Computed values

1. rhombohedral CdAl4P4Se (R3m, No. 160): HSE06 calculated band gap 2.3 eV